Computed values

SevenNet-l3i5 (machine-learned potential) gives SnCu$_2$Ag (R3m, No. 160) a ΔE$_f$ of 0.07 eV/atom.
HSE06@PBE gives GeSi$_2$O$_6$ (C222, No. 21) (+2% [001] uniaxial strain) a calculated energy gap of 6.48 eV.
PBEsol predicts that wurtzite GaN (P63mc) (+3.6% biaxial strain in the (11-20) plane) has a min. optical phonon freq. at Γ (imag. as negative) of 134.7 1/cm.
MACE-MPA-0 (machine-learned potential) gives Nb4VCr2N7 (C2/m) a min. optical phonon freq. at Γ (imag. as negative) of -77.80 1/cm.
MACE-MPA-0 (machine-learned potential) predicts that InKClBr (P4mm, No. 99) ((100) plane strained biaxially by +1%) has an E(ε) − E(0) of 0.653 meV atom⁻¹ and a ⟨σ$_∥$⟩ (tension positive) of 0.322 GPa.
r2SCAN predicts that TaGaC$_2$ (P6$_3$mc, No. 186) (remark: doubtful: it includes the strain energy of another functional's geometry) has a ΔE$_f$ of 0.15 eV/atom.
PBEsol predicts that InScY$_2$N$_4$ (R3m, No. 160) ((11$\bar{2}$0) plane strained biaxially by +1.2%) has an average volume per atom of 13.3 Å3/atom.
PET-OMat-S (machine-learned potential) predicts that Ti$_3$NbSi$_8$ (Pmm2, No. 25) (+1% [100] uniaxial strain) has an average volume per atom of 14.6 Å3/atom.